Calculated properties

When a neutral Sn-on-Ni antisite (next to 4 Cu, 4 Ni and 4 Sn) in Ni$_3$Cu$_3$Sn$_2$ in Pmmm (32-atom simulation cell) is calculated with r2SCAN meta-GGA, the mean outward shift of the defect site's first shell of neighbours is 0.076 Å and the largest shift of a host atom is 0.200 Å.

We ran r2SCAN meta-GGA on a neutral Se-on-Ag antisite in NaAg$_3$ZrSe$_4$ in P$\bar{4}$3m (36-atom simulation cell) and found that its mean outward shift of the defect site's first shell of neighbours is 0.218 Å and its largest shift of a host atom is 1.071 Å.

When a neutral Sr vacancy in Sr2CoNbO6 in Fm-3m (40-atom cell) is calculated with r2SCAN meta-GGA, the mean outward shift of the defect site's first shell of neighbours is 0.077 Å and the largest shift of a host atom is 0.145 Å.

When a neutral Cu-on-Ni antisite in Co$_2$NiCuAl$_4$ in Amm2 (32-atom simulation cell) is calculated with r2SCAN meta-GGA, the mean outward shift of the defect site's first shell of neighbours is 0.016 Å and the largest shift of a host atom is 0.033 Å.